Calculated properties

Q: What does PBEsol give for NdFeSi (P4/nmm)?
A: The energy of formation is -0.6 eV per atom.

Q: What does r²SCAN+rVV10 give for K2ZnTe2 (P-4m2)?
A: The net moment is 0.0 μB per atom.

Q: What does r²SCAN+U give for ScV2O6 (Cm) (remark: the magnetic order is undecided)?
A: The largest atomic moment is 0.69 μB, the magnetisation is 0.10 T and the lead of parallel spins over the best other order is 0.0 meV per magnetic atom.

Task: estimate the r²SCAN result for the (102) facet of Mn3Co4Al (I4/mmm).
Answer: work function 4.0 eV

Q: What does HSE06+D3 give for ordered Cd0.6Zn0.4Te0.2Se0.8 (Imm2)?
A: The volume is 26 Å³ per atom.

Q: What does revTPSS give for NaRhPb2 (Cmcm)?
A: The density is 9.59 g/cm³ and the states at Fermi level is 0.54 per eV per atom.

Task: estimate the r²SCAN result for CuBSeS (Cc).
Answer: net moment 0.0 μB per atom

Task: estimate the HSE06 result for orthorhombic FeGaO3 (Pna21).
Answer: computed band gap 3.7 eV
In experiments on it, the band gap is 2.7 eV (approximate value, photocatalyst sample).

Q: What does G₀W₀@r²SCAN give for ordered MoTe0.5S1.5 (P3m1) (start: r²SCAN)?
A: The least direct gap by G0W0 from r2SCAN is 1.09 eV and the excess of the least direct gap over the band gap by G0W0 from r2SCAN is 0.51 eV.

Q: What does r²SCAN+rVV10 give for the (11-20) surface of BiSbTe3 (R3m)?
A: The surface energy is 0.5 J/m².

Task: estimate the r²SCAN result for Ga2SnO4 (Ama2).
Answer: volume 15 Å³ per atom

Task: estimate the r²SCAN result for K2HgSnTe4 (I-42m).
Answer: net moment 0.0 μB per atom

Q: What does r²SCAN+rVV10 give for Cu2GaBS4 (I-42m)?
A: The density is 4.34 g/cm³, the energy above competing phases is 40 meV/atom and the cohesive energy is 4.29 eV/atom.

Task: estimate the the RPA on formation and cohesion (on r²SCAN's orbitals) result for Zr2N2S (P63/mmc) (remark: from hcp Zr).
Answer: formation energy by the RPA -1.85 eV per atom

Task: estimate the r²SCAN+rVV10 result for SiPN3 (P21).
Answer: volume 11 Å³ per atom

Q: What does diffusion Monte Carlo on cohesion (with LDA's fixed nodes) give for chalcopyrite MgSnP2?
A: The cohesive energy by diffusion Monte Carlo is 3.37 eV per atom.